DFT results

Task: estimate the r2SCAN ΔSCF on r2SCAN+rVV10 geometries result for an F atom (bonded to B; accepting an H bond from O; one of 2 alike) of intact adsorbed BF3 on hydroxylated monoclinic HfO2(001), with 7.6 bridging OH per nm² (coverage 0.95 per nm²) (remark: not checked against measurements).
Answer: core-level F 1s binding-energy shift (relative to F bonded to B in gaseous BF3) -3.59 eV, initial-state part of the F 1s shift (relative to F bonded to B in gaseous BF3) -1.83 eV and final-state (screening) part of the F 1s shift (relative to F bonded to B in gaseous BF3) -1.76 eV